DFT-r2SCAN predicts that YZr3Ni5Sb5 in P1 has a volume of 20.3 Å³/atom.
DFT-r2SCAN gives gamma-antimony trioxide a net magnetic moment of 0.00 μB/atom.
DFT-r2SCAN predicts that LiBa4Ir3N6 in Im-3m has a net magnetic moment of 0.00 μB/atom.
DFT-r2SCAN predicts that Ca3Hf2N4 in P-3m1 has a width of the clear window above the lowest plasmon of 0.00 eV, a width of the hyperbolic range of photon energy of 0.06 eV, a chroma C* of 21, a lightness L* of 45, a redness a* of 0.00 and a yellowness b* of -21.